First-principles data

[AM05] SnGe in P63/mmc (remark: doubtful: it includes the strain energy of another functional's geometry): relative energy vs. the Amm2 polymorph = 39.60 meV per atom
[rVV10+SOC] CoIr2W in I4/mmm (remark: doubtful: it includes the strain energy of another functional's geometry): relative energy vs. the Amm2 polymorph = 26.22 meV per atom
[rev-vdW-DF2] Sn2STe in P4/mmm: relative energy vs. the Amm2 polymorph = 22.08 meV per atom
[MACE-MPA-0 (machine-learned potential)] KLaHf2O6 in Amm2, started as Cm: relative energy vs. the Amm2 polymorph = 0.00 meV per atom